hybrid DFT (HSE06) predicts that Mg2Cd3STe4 in Cm has a calculated lowest direct bandgap of 2.021 eV.
hybrid DFT (HSE06) predicts that the Ga_Si defect (12-fold site) in C49 TiSi2 (1 of 36 replaced) has a near-Fermi-level density of states (DOS, window half-width ≈ 0.4 eV) of 0.211 states/eV per atom.
DFT (PBEsol) predicts that intermetallic Ti6MoCo5(001) surface in Immm (18.8 Å thick) has a magnetization M of 0.04 μB per atom.
DFT-LDA predicts that a neutral S vacancy (site 5 of 8) in Ta2WVS8 in P3m1 (36-atom cell, from the pure elements) (remark: doubtful: it includes the strain energy of another functional's geometry) has an energy of formation of 1.41 eV.
hybrid DFT (HSE06) gives Sb substituting for Si in Ba2Ga3Si in P-6m2 (1 in 4) a near-Fermi-level density of states (DOS, window half-width ≈ 0.4 eV) of 0.374 states/eV per atom.
r2SCAN+rVV10 gives the Fe_Ge defect in GeAs2Te4 in R-3m (1 of 4 replaced) an a-axis length of 4.073 Å, a unit cell dimension c of 40.01 Å, a ⟨d_NN⟩ (dopant site, 6-fold coordination) of 2.806 Å and a ΔV_atom/V_atom of -1.369 %.
SCAN+rVV10 predicts that Pb4Hf2Ti2SeO11 in P1 (mid pair) has a calculated largest E_g near the Fermi energy of 2.450 eV and a calculated occupied-unoccupied gap of 2.450 eV.
rev-vdW-DF2 predicts that a (100) film of intermetallic Ta4Co5 (roughly 12 Å in thickness, a {110} face of the cubic parent, outermost cobalt substituted with rhodium) has a near-Fermi-level density of states (DOS, window half-width ≈ 0.2 eV) of 0.806 states/eV per atom.
hybrid DFT (HSE06) gives the (100) surface of lanthanum iridium gallium germanide (LaIr2GaGe) in P4/nmm (12.6 Å thick) (remark: doubtful: it includes the strain energy of another functional's geometry) a surface formation energy of 1.41 J/m^2.
DFT (PBEsol) gives Fe3Pt6Mn2Ni in C2/m (remark: not the ground state) a K_0 of 215 GPa.
DFT (PBEsol) gives lanthanum tungsten oxide (LaWO4) in C2/c a calculated band gap of 0.00 eV.
LDA+SOC gives intermetallic CrCo3(0001) surface in P6_3/mmc (3.9 Å thick) (remark: doubtful) a work function of 5.37 eV.
r2SCAN+SOC gives the (110) surface of Ta5Nb4Pd in P4/mmm (9.3 Å film) a work function of 4.64 eV.
DFT-LDA predicts that a neutral Ge-on-Zr antisite in Zr2TiGeO8 in C2/m (36-atom cell) has a calculated largest E_g near the Fermi energy of 1.538 eV and a calculated occupied-unoccupied gap of 1.538 eV.
DFT-LDA predicts that SrCaPtAu in F-43m (remark: without LO-TO splitting) has a highest phonon wavenumber at q = 0 (without LO–TO splitting) of 197 cm⁻¹.
DFT (r2SCAN) predicts that the (100) surface of Ag2Al in P4/nmm (4.3 Å film) has a mean nearest-neighbour (NN) spacing of 2.781 Å, a vertical distance between the film's topmost and bottommost nuclei of 2.780 Å and a shortest interatomic distance of 2.747 Å.
DFT (r2SCAN) predicts that the Br_Pb^0 defect in BaPbHgO2Br2 in Cm (28 atoms per supercell) has a calculated occupied-unoccupied gap of 0.845 eV.
DFT (PBEsol) gives intermetallic Pt2Ni(100) surface in I4/mmm (5.4 Å thick) a surface formation energy of 2.22 J/m^2.
PET-OMat-S (machine-learned potential) predicts that the Pt_Sc^0 defect in intermetallic Sc2VPt9 in P4/mmm (24-atom supercell, referenced to the pure elements) has an energy of formation of 4.08 eV.
AM05 predicts that the Sr_Rb defect in Rb2TeO2F4 in I4/m (1 of 8 replaced) (remark: doubtful: it includes the strain energy of another functional's geometry) has a substitutional energy of -1.43 eV.
DFT (r2SCAN) gives the (111) surface of Y2FeGa6 in Fm-3m (9.9 Å film) (remark: doubtful) a spin polarisation near the Fermi level of 2.47 %.
DFT (r2SCAN) gives the V_B^0 defect in NaBH3 in P-1 (60 atoms per supercell) a total spin magnetic moment of the cell of 1 μ_B and a highest spin moment of any atom of 0.029 μ_B.
DFT (PBEsol) gives the (001) surface of lanthanum yttrium germanide (LaYGe3) in Cmcm (4.0 Å thick) a near-Fermi-level density of states (DOS, window half-width ≈ 0.2 eV) of 0.693 states/eV per atom.
hybrid DFT (HSE06) gives the Mo_Li defect in lithium oxide (Li2O) in Fm-3m (1 of 32 replaced) a calculated largest E_g near the Fermi energy of 2.358 eV, a calculated occupied-unoccupied gap of 2.358 eV and a total spin magnetic moment of the cell of 5 μ_B. As measured, undoped Li2O (Fm-3m) has a band gap of 8.0 eV (single crystal).
LAK gives NbMoHfTiO8 in P2 (remark: doubtful: it includes the strain energy of another functional's geometry) an enthalpy of mixing ΔH_mix from the C222 end members NbMoTi2O8 and NbMoHf2O8 of 0.997 meV atom⁻¹.
hybrid DFT (HSE06) gives Hg5S3Se2(100) surface in C2 (18.9 Å thick) a calculated band gap of 1.08 eV.
DFT (r2SCAN) predicts that the (001) surface of Hf2Sn in I4/mmm (9.6 Å film) has a work function of 3.86 eV.
vdW-DF3-opt1 predicts that O substituting for C (next to 3 Hf and 3 Zr) in Hf2Zr2C3 in P-1 (1 in 12) has a near-Fermi-level density of states (DOS, window half-width ≈ 0.4 eV) of 0.359 states/eV per atom.
DFT (PBEsol) predicts that potassium indium sulfide (KInS) in Cmcm has a calculated occupied-unoccupied gap of 0.000 eV.
DFT (PBEsol) gives Sb substituting for Nb in A15 Nb3Sn in Pm-3n (1 in 24) a substitutional energy of 0.32 eV.
DFT (r2SCAN) predicts that the Ba_Sr^0 defect in intermetallic BaSr2Ag6 in P6/mmm (27 atoms per supercell) has an average outward displacement of the defect's nearest neighbors of 0.066 Å and a largest host-atom relaxation distance of 0.113 Å.
MGGAC predicts that TiTe in Pnma has a near-Fermi-level density of states (DOS, window half-width ≈ 0.2 eV) of 0.651 states/eV per atom.